DFT results

crystal  symmetry  system  functional  remark  result
Nb2Ta8Zr  C2/m  -  HSE06  -  density of states within about 0.4 eV of the Fermi energy 1.152 states/eV per atom
ordered In0.625Ga0.375Te  I4/mmm  V(Te)^× (next to 1 Ga and 5 In), 32-atom cell  PBEsol  -  density of states within about 0.4 eV of the Fermi energy 0.407 states/eV per atom
CdGa2SrZn  C2  -  PBEsol  -  density of states within about 0.4 eV of the Fermi energy 0.347 states/eV per atom
AlC3HfTi5  R3m  Zr(Hf), 1 in 4  r²SCAN  -  density of states within about 0.4 eV of the Fermi energy 0.475 states/eV per atom
NbSe8Ta2W  Pmm2  N(Se) (next to 1 Ta and 2 W), 1 in 16  rVV10  -  density of states within about 0.4 eV of the Fermi energy 0.584 states/eV per atom
NbS7SeSn3  P3m1  Ga(Sn) (site 3 of 3), 1 in 9  HSE06+D3(BJ)  -  density of states within about 0.4 eV of the Fermi energy 0.273 states/eV per atom
ordered In1.5Al1.5N2As  Cm  V(In)^× (site 1 of 3), 36-atom cell  BEEF-vdW  -  density of states within about 0.4 eV of the Fermi energy 0.155 states/eV per atom
La2Rh4GaSn3  C222  -  BEEF-vdW  -  density of states within about 0.4 eV of the Fermi energy 0.733 states/eV per atom
Pd3Si4Y2Zn  P-4m2  Fe(Pd) (5-fold site), 1 in 12  PBEsol  -  density of states within about 0.4 eV of the Fermi energy 0.354 states/eV per atom
Au2Pd6Pt  C2/m  -  r2SCAN+rVV10  -  density of states within about 0.4 eV of the Fermi energy 1.365 states/eV per atom
Al4As3Ga2N3  P3m1  Te(As) (next to 1 Al and 3 Ga), 1 in 9  PBEsol  -  density of states within about 0.4 eV of the Fermi energy 0.141 states/eV per atom
GeLa4Te3  Cmmm  S(Te) (site 2 of 2), 1 in 12  HSE06  -  density of states within about 0.4 eV of the Fermi energy 0.351 states/eV per atom
Ti4CuSe8  I-4m2  neutral N interstitial, 26-atom cell  LAK  -  density of states within about 0.4 eV of the Fermi energy 0.418 states/eV per atom
AlHf2Ni5Pt8  C2/m  close pair  r2SCAN+rVV10  -  density of states within about 0.4 eV of the Fermi energy 0.684 states/eV per atom; spin polarisation of the electronic states near the Fermi level -38.15 %; cell spin magnetic moment 7.887 μ_B; max. atomic spin moment ms 0.955 μ_B
Al2NbTi  I-4m2  Ge(Al) (site 1 of 2), 1 in 18  HSE06  -  density of states within about 0.4 eV of the Fermi energy 0.492 states/eV per atom
ordered Sc2Hf1.5Ti0.5Ir3  Cm  -  r²SCAN  -  density of states within about 0.4 eV of the Fermi energy 0.361 states/eV per atom; ΔH_mix relative to Sc2Hf2Ir3 (R-3m) and Sc2Ti2Ir3 (R-3m) 7.226 meV atom⁻¹
CaAu2  Imma  neutral Au vacancy, 24-atom cell  r2SCAN+D4  -  density of states within about 0.4 eV of the Fermi energy 0.314 states/eV per atom
CoFe6Ge  R-3m  -  WC  -  density of states within about 0.4 eV of the Fermi energy 0.825 states/eV per atom; spin polarisation of the electronic states near the Fermi level -25.97 %; max. atomic spin moment ms 2.416 μ_B
BaPtZn  P63/mmc  -  r²SCAN  -  density of states within about 0.4 eV of the Fermi energy 0.417 states/eV per atom
beta-O7Si2Yb2  -  N(O) (site 1 of 3), 14.3% N  r2SCAN+rVV10  -  density of states within about 0.4 eV of the Fermi energy 0.448 states/eV per atom
Ba2Cu3LaO7  P4mm  Cl(O) (site 3 of 4), 1 in 28  r2SCAN+D4  -  density of states within about 0.4 eV of the Fermi energy 0.333 states/eV per atom
CrIr3  Pm-3m  Co substituting for Ir, 1 in 24  r²SCAN  doubtful  density of states within about 0.4 eV of the Fermi energy 0.707 states/eV per atom; spin polarisation of the electronic states near the Fermi level 33.58 %; cell spin magnetic moment 10.69 μ_B; max. atomic spin moment ms 2.430 μ_B
CoGa5  I4/mcm  V(Co)^×, 24-atom cell  PBEsol  -  density of states within about 0.4 eV of the Fermi energy 0.364 states/eV per atom
Hf6N8NbZr  Cm  -  HSE03  -  density of states within about 0.4 eV of the Fermi energy 0.286 states/eV per atom